Simulation summary

DFT-HSE06 gives missing O atom with 2 H atoms added, near the boundary of amorphous Al2O3 on amorphous InGaZnO4 (depth in a-InGaZnO4 = 0.7 Å, relative to interface 2) (remark: one site in one model; one charge is only metastable; the glass itself may hold the carrier; the passivant doesn't stay bonded at the defect; an unsure charge correction; its depth differs with its charge; this method missed its lab check) a transition level above valence band of amorphous InGaZnO4 (+4/+2) of 2.83 eV.
TASK gives an O vacancy with added 2 H near the interface of amorphous SiO2 on amorphous InGaZnO4 (model 2) (depth in a-SiO2 = 5.7 Å, relative to interface 2) (remark: one site in one model; the passivant doesn't stay bonded at the defect; includes a wider rearrangement of the stack; an unsure charge correction; the same calculation in HSE06 missed its lab check) a transition level above valence band of amorphous InGaZnO4 (+4/0) of 1.30 eV.
TASK gives interstitial O near the interface of amorphous HfO2 on amorphous InGaZnO4 (0.5 Å into the amorphous HfO2 from interface 1, bonded to 1 Hf + 1 O + 1 Zn at charge 0, bonded to 1 Hf + 1 In + 1 Zn at charge -2) (remark: one site in one model; a metastable level in HSE06; includes a wider rearrangement of the stack; not converged with the cell's size; its depth differs with its charge; the same calculation in HSE06 missed its lab check) a transition level above valence band of amorphous InGaZnO4 (-1/-2) of 0.92 eV.